Within MACE-MPA-0 (machine-learned potential), ZrHfSc₄Ba₂O₁₂ in No. 6 is found to have an arithmetic mean of the Voigt and Reuss shear moduli of 64.23 GPa, an E_Hill of 168.3 GPa, a highest Γ-point phonon frequency of the simulation cell of 659.7 cm^-1, a mixing energy relative to BaSc₂HfO₆ and BaSc₂ZrO₆ in the Pmc21 structure of 0.276 meV atom⁻¹, a Poisson's ratio (Voigt–Reuss–Hill average) of 0.310 and a longitudinal wave velocity of the polycrystalline aggregate of 6.334 km s⁻¹.
Within r2SCAN+D3(BJ), a neutral missing titanium atom (v_Ti) in TaTiSi₂ in No. 187 (36-atom cell) is found to have an electronic density of states near the Fermi level (within about 0.4 eV) of 0.540 states/eV per atom.
Within DFT-PBE, a (101̄0)-oriented surface of Ti₃CN₂ in No. 164 (7.9 Å film) is found to have a surface energy γ of 2.94 J/m^2.
A neutral missing selenium atom (v_Se) in Cd₃SeTe₂ in No. 156 (24-atom cell) was studied in DFT-PBE, where its average nearest-neighbor outward relaxation at the defect site equals -0.037 angstrom and its max. displacement of host atoms equals 0.801 angstrom.
Within rSCAN, a 2D form of Hf₃Se₅S in No. 157 (1 layer) is found to have an electron affinity χ of 4.99 eV.
Sn₂In₂Au in No. 41 was studied in DFT-PBEsol, where its bulk elastic modulus equals 59 GPa.
In the lab, InAs (F-43m) shows a formation enthalpy of -58.6 kJ/mol (298 K). WZ indium arsenide was studied in PET-OMAD-S (machine-learned potential), where its E_f equals -0.19 eV/atom.
Within DFT (LDA), Sn substituting for As (site 3 of 3) in In6PAs5 in P2 (1 in 10) is found to have a lattice constant a of 6.005 angstrom, a b-axis lattice constant of 6.021 angstrom, a c-axis length of 9.611 angstrom, an average nearest-neighbor distance at the 4-coordinate dopant site of 2.731 angstrom and a per-atom volume change ΔV/V0 of 1.718 %.
A silicon dopant on an aluminum site (Si_Al) (site 2 of 3) in AlInN₂ in No. 8 (11.1% Si) was studied in DFT-r2SCAN, where its lattice constant a equals 12.16 angstrom, its b-axis lattice constant equals 3.291 angstrom, its c-axis length equals 7.963 angstrom, its average nearest-neighbor distance at the 4-coordinate dopant site equals 1.798 angstrom and its per-atom volume change ΔV/V0 equals -0.174 %.
A neutral Zr-on-Hf antisite in HfZrCN in R3m (under +2% of biaxial strain in the (0001) plane, 28-atom cell) was studied in DFT-PBE, where its electronic density of states near the Fermi level (within about 0.4 eV) equals 0.255 states/eV per atom.
Within DFT-PBEsol, a (001)-oriented surface of rutile manganese(II) fluoride in No. 136 (9.9 Å film) (remark: not the ground state; doubtful: differences from other cells or methods may come from unequal k-meshes, smearings or other settings) is found to have a largest local magnetic moment (spin contribution) of 3.976 Bohr magnetons.
Within DFT-PBE, the (11-20) surface of MgZnO2 in P3m1 (8.2 Å film) is found to have a valence band maximum below the vacuum level of 5.30 eV.
Within DFT-PBE, a (110)-oriented surface of Na₄H₃F in No. 123 (9.5 Å film) is found to have a valence band maximum below the vacuum level of 4.34 eV.
In experiments on CuGaSe2 (I-42d), the electron affinity is 4 eV. A (110)-oriented surface of chalcopyrite copper gallium diselenide in No. 122 (7.9 Å film) was studied in DFT-r2SCAN, where its electron affinity χ equals 3.86 eV.
Within DFT-PBEsol, a (101)-oriented surface of Hg₂Mg in No. 139 (10.5 Å film) (remark: doubtful) is found to have an electronic density of states near the Fermi level (within about 0.2 eV) of 0.365 states/eV per atom.
A (0001)-oriented surface of Co₂Fe in No. 164 (6.1 Å film) was studied in DFT-PBE, where its electron work function equals 4.78 eV.